compound & space group & method & bulk modulus B [GPa] \\
\hline
HfSi$_2$GeO$_8$ & Immm & PBEsol & 251 \\
As$_3$PSe$_6$ & Pm & BEEF-vdW & 13 \\
Hf$_3$TiCN$_3$ & P4/mmm & MACE-MPA-0 (machine-learned potential) & 277 \\
TaCoPtZn & I-4m2 & HSE06 & 230 \\
Cd2Zn5S4Se3 & R3m & PET-OMAD-S (machine-learned potential) & 64 \\
FeCo2Sn4 & I4/mmm & MACE-MPA-0 (machine-learned potential) & 76 \\
Nb$_5$V$_3$Au$_4$ & P1 & PBEsol & 187 \\
NbRu$_2$Pt & P4/mmm & HSE06 & 306 \\